With DFT-HSE06, we obtain for wurtzite AlN co-doped with In (8.33% of cation sites) and Gd (8.33% of cation sites) (unstressed single-domain crystal, disorder represented by a single Al40In4Gd4N48 quasirandom cell) (remark: not checked against measurements) an elastic constant C11 of 337 GPa, an elastic constant C12 of 136 GPa, an elastic constant C13 of 111 GPa, an elastic constant C33 of 326 GPa and an elastic constant C44 of 98 GPa. Calculations on polar orthorhombic (Pca21) HfO2 with Ho on 12.5% of the cation sites and compensating vacancies on 3.12% of the O sites (stress-free, one quasi-random Hf28Ho4O62 cell, single domain, axis 1 the long one and 3 along the polarization as counted from fluorite) with DFT-HSE06 (remark: not checked against measurements) yield an elastic constant C11 of 327 GPa, an elastic constant C22 of 388 GPa, an elastic constant C33 of 392 GPa, an elastic constant C23 of 130 GPa, an elastic constant C13 of 103 GPa and an elastic constant C12 of 136 GPa. Calculations on barium-doped HfO2 in the polar Pca2_1 phase, Ba on 6.25% of cation sites with compensating V_O on 3.12% of O sites ((111)-oriented film, ε = -2% (biaxial), one Hf30Ba2O62 special quasirandom structure, monodomain, x1 along the long cell axis, x3 along P referenced to fluorite) with r2SCAN+rVV10 (remark: not checked against measurements) yield an elastic constant C11 of 400 GPa, an elastic constant C22 of 338 GPa, an elastic constant C33 of 340 GPa, an elastic constant C23 of 108 GPa, an elastic constant C13 of 119 GPa and an elastic constant C12 of 151 GPa. Calculations on aluminum-doped Hf0.25Zr0.75O2 in the polar Pca2_1 phase, Al on 6.25% of cation sites with compensating V_O on 1.56% of O sites (zero external stress, one Zr23Hf7Al2O63 SQS supercell, one domain, index 1 for the long axis and 3 for the polar axis, pointing along P relative to fluorite) with DFT-HSE06 (remark: not checked against measurements) yield an elastic constant C11 of 296 GPa, an elastic constant C22 of 395 GPa, an elastic constant C33 of 402 GPa, an elastic constant C23 of 133 GPa, an elastic constant C13 of 86 GPa and an elastic constant C12 of 117 GPa.